First-principles data

| formula | symmetry | case | theory | remark | surface formation energy [J m⁻²] |
|---|---|---|---|---|---|
| AlCsTe₂ | I4/mcm | (101) surface, 13.9 Å film | vdW-DF3-opt2 | doubtful: it includes the strain energy of another functional's geometry | 0.3 |
| AgPd₈Zn₂ | C2/m | (100) surface, 13.1 Å film | HSE06 | doubtful: it includes the strain energy of another functional's geometry | 1.5 |
| CuMgP | P6₃mc | (101̄0) surface, 3.4 Å film | r2SCAN+rVV10 | - | 1.3 |
| CdO₆Sr₂Te | C2/m | (010) surface, 5.7 Å film | mBEEF | doubtful: it includes the strain energy of another functional's geometry | 1.1 |
| As₂Ga₃InN₂ | R3m | (112̄0) surface, 7.2 Å film | r2SCAN | doubtful: the cell isn't fully relaxed | 0.0 |
| Co₂FeNi₂Pt₅ | P4/mmm | (110) surface, 7.6 Å film | EAM (force field) | - | 2.6 |
| ordered InP₀.₅Sb₀.₅ | Amm2 | (110) surface, 6.4 Å film | N12 | doubtful: it includes the strain energy of another functional's geometry | 0.2 |
| anti-CdCl2-type diyttrium carbide | - | (101̄1) surface, 12.2 Å film | MS-B86bl | doubtful: it includes the strain energy of another functional's geometry | 1.2 |
| Nb4Au | C2/m | (001) surface, 16.2 Å film | r2SCAN+rVV10 | - | 2.5 |
| Al₄Ni₂PtRu | P4mm | (110) surface, 8.5 Å film | r2SCAN+rVV10 | - | 1.9 |
| AsAuTe | Cm | (010) surface, 8.0 Å film | r2SCAN | doubtful: it includes the strain energy of another functional's geometry | 0.7 |
| ordered ZnS₀.₂₅Se₀.₇₅ | P3m1 | (112̄0) surface, 9.8 Å film | SCAN+rVV10 | doubtful: it includes the strain energy of another functional's geometry | 0.5 |
| La2PtAl | R3m | (11-20) surface, 9.1 Å film | HSE06 | doubtful: it includes the strain energy of another functional's geometry | 1.1 |
| FeIr₂Pd | R3̄m | (112̄0) surface, 6.7 Å film | vdW-DF | doubtful: it includes the strain energy of another functional's geometry | 2.3 |
| GaPd₅Pt₆ | Immm | (001) surface, 17.5 Å film | PBEsol | - | 2.1 |
| Ge₄NbW | C2/m | (110) surface, 9.3 Å film | SCAN | doubtful: it includes the strain energy of another functional's geometry | 1.9 |
| CSi₅Sn₂ | Cm | (010) surface, 3.9 Å film | PET-OMAD-S (machine-learned potential) | - | 0.9 |
| AsLaSbY | R3m | (112̄0) surface, 6.5 Å film | r2SCAN | - | 1.2 |
| CHf₂NZr₂ | Cmmm | (100) surface, 11.3 Å film | r2SCAN | - | 2.2 |
| Ti5Pd | P4/mmm | (110) surface, 4.1 Å film | HSE12s | doubtful: it includes the strain energy of another functional's geometry | 1.8 |
| AuIrTi | C2/m | (100) surface, 8.7 Å film | r2SCAN+SOC | doubtful: it includes the strain energy of another functional's geometry | 2.0 |
| CuPSiZr | P4/nmm | (100) surface, 7.1 Å film | PBEsol | - | 2.0 |
| oP10-iron tetraboride | - | (010) surface, 10.5 Å film | PBEsol | - | 3.9 |
| Ga₂In₂Mg₇ | C2/m | (100) surface, 6.8 Å film | PET-OMat-S (machine-learned potential) | - | 0.6 |
| C₃Nb₂Ta | P4/nmm | (100) surface, 6.3 Å film | PBEsol | - | 3.5 |
| AgGaSc | P6₃/mmc | (112̄0) surface, 6.7 Å film | r2SCAN+rVV10 | - | 1.7 |
| Nb2GaN | P63/mmc | (10-10) surface, 10.8 Å film | optPBE-vdW | doubtful: it includes the strain energy of another functional's geometry | 2.4 |
| lithium peroxide | Pnma | (001) surface, 12.3 Å film | HISS | doubtful: it includes the strain energy of another functional's geometry | 0.9 |
| MnSn₂Y₆ | P6̄2m | (101̄0) surface, 14.0 Å film | PBEsol | - | 1.1 |
| Ru3RhAl4 | I4/mmm | (100) surface, 8.4 Å film | LDA | doubtful: it includes the strain energy of another functional's geometry | 2.8 |
| FeZn₂ | I4/mmm | (110) surface, 7.3 Å film | r2SCAN | - | 1.5 |
| AlIrNiY₂ | Imm2 | (100) surface, 8.3 Å film | LDA | doubtful: it includes the strain energy of another functional's geometry | 1.9 |